DFT results

Formula; System; Method; Remark; Relative energy with respect to the ferroelectric Pca2_1 film [meV per formula unit]
Hf₀.₅Zr₀.₅O₂ with the monoclinic P21/c structure, La acceptors on 12.5% of the cation sublattice, O-site vacancies (3.12%) providing charge compensation; epitaxially strained to the (001) plane of the polar phase at +2% biaxial strain, in its own lowest-energy orientation, single Hf₁₄Zr₁₄La₄O₆₂ SQS; LDA; "not checked against measurements; the polar phase is strongly distorted"; -27.3
antipolar orthorhombic (Pbca) Hf₀.₅Zr₀.₅O₂ doped with 12.5 cat.% Y, charge-compensated by oxygen vacancies on 3.12% of the O sites; epitaxially strained to the (111) plane of the polar phase at 0% biaxial strain, in its own lowest-energy orientation, single Hf₁₄Zr₁₄Y₄O₆₂ SQS; LDA; not checked against measurements; -1.4
P42/nmc-phase HfO₂ whose cation sites are 12.5% Gd and whose O sites are 3.12% vacant, the vacancies compensating the dopant; epitaxially strained to the (001) plane of the polar phase at -2% biaxial strain, in its own lowest-energy orientation, single Hf₂₈Gd₄O₆₂ SQS; LDA; "the same calculation in r2SCAN+rVV10 missed its lab check; the tetragonal cell is distorted, and is tetragonal only on average"; -31.1
tetragonal polymorph of HfO₂ (P42/nmc) with 6.25% of its cation sites taken by Y and 6.25% by Nb; epitaxially strained to the (001) plane of the polar phase at 0% biaxial strain, in its own lowest-energy orientation, single Hf₂₈Y₂Nb₂O₆₄ SQS; HSE06 on r²SCAN+rVV10 geometries; the same calculation in r2SCAN+rVV10 missed its lab check; 48.2
polar orthorhombic (Pca21) HfO₂ with Sc on 6.25% of the cation sites and compensating vacancies on 1.56% of the O sites; epitaxially strained to the (111) plane of the polar phase at -3% biaxial strain, in its own lowest-energy orientation, single Hf₃₀Sc₂O₆₃ SQS; LDA; not checked against measurements; -1.5
Hf₀.₅Zr₀.₅O₂ with the monoclinic P21/c structure, Ba acceptors on 3.12% of the cation sublattice, O-site vacancies (1.56%) providing charge compensation; epitaxially strained to the (111) plane of the polar phase at -1% biaxial strain, in its own lowest-energy orientation, single Zr₁₆Hf₁₅BaO₆₃ SQS; r²SCAN+rVV10; "not checked against measurements; the monoclinic phase is strongly distorted"; 41.7
non-polar orthorhombic (Pbcn) HfO2 with Sn on 6.25% of the cation sites; clamped to the polar phase's (001) plane at 0% biaxial strain, in its own lowest orientation, one quasi-random Hf30Sn2O64 cell; HSE06 on r²SCAN+rVV10 geometries; not checked against measurements; -15.0
HfO₂ with the monoclinic P21/c structure, Sc acceptors on 12.5% of the cation sublattice, O-site vacancies (3.12%) providing charge compensation; epitaxially strained to the (001) plane of the polar phase at -2% biaxial strain, in its own lowest-energy orientation, single Hf₂₈Sc₄O₆₂ SQS; LDA; not checked against measurements; -28.1
P42/nmc-phase ZrO₂ whose cation sites are 6.25% La and whose O sites are 1.56% vacant, the vacancies compensating the dopant; epitaxially strained to the (111) plane of the polar phase at -2% biaxial strain, in its own lowest-energy orientation, single Zr₃₀La₂O₆₃ SQS; r2SCAN; the same calculation in r2SCAN+rVV10 missed its lab check; -20.6
Hf₀.₅Zr₀.₅O₂ with the monoclinic P21/c structure, Ba acceptors on 6.25% of the cation sublattice, O-site vacancies (3.12%) providing charge compensation; epitaxially strained to the (001) plane of the polar phase at -2% biaxial strain, in its own lowest-energy orientation, single Hf₁₅Zr₁₅Ba₂O₆₂ SQS; r²SCAN+rVV10; not checked against measurements; -7.7
ZrO₂ with the monoclinic P21/c structure, Ba acceptors on 6.25% of the cation sublattice, O-site vacancies (3.12%) providing charge compensation; epitaxially strained to the (111) plane of the polar phase at +2% biaxial strain, in its own lowest-energy orientation, single Zr₃₀Ba₂O₆₂ SQS; HSE06 on r²SCAN+rVV10 geometries; "not checked against measurements; the polar phase is strongly distorted"; -1.8
polar Pca2₁ phase of HfO₂ with 12.5 cat.% Ti; epitaxially strained to the (001) plane of the polar phase at +2% biaxial strain, in its own lowest-energy orientation, single Hf₂₈Ti₄O₆₄ SQS; r²SCAN+rVV10; not checked against measurements; -13.7
tin-doped ZrO₂, antipolar orthorhombic phase (Pbca), dopant concentration 6.25% of cation sites; epitaxially strained to the (001) plane of the polar phase at +2% biaxial strain, in its own lowest-energy orientation, single Zr₃₀Sn₂O₆₄ SQS; HSE06 on r²SCAN+rVV10 geometries; not checked against measurements; 5.2
P42/nmc-phase ZrO₂ whose cation sites are 3.12% Be and whose O sites are 1.56% vacant, the vacancies compensating the dopant; epitaxially strained to the (111) plane of the polar phase at -2% biaxial strain, in its own lowest-energy orientation, single Zr₃₁BeO₆₃ SQS; r2SCAN; the same calculation in r2SCAN+rVV10 missed its lab check; -25.1
polar Pca2₁ orthorhombic Hf₀.₅Zr₀.₅O₂; epitaxially strained to the (011) plane of the polar phase at +1% biaxial strain, in its own lowest-energy orientation, single Hf₁₆Zr₁₆O₆₄ SQS; HSE06 on r²SCAN+rVV10 geometries; not checked against measurements; 0.0
P42/nmc-phase HfO₂ whose cation sites are 12.5% Y and whose O sites are 3.12% vacant, the vacancies compensating the dopant; epitaxially strained to the (111) plane of the polar phase at -2% biaxial strain, in its own lowest-energy orientation, single Hf₂₈Y₄O₆₂ SQS; r²SCAN+rVV10; "this method missed its lab check; the tetragonal cell is distorted, and is tetragonal only on average"; -20.2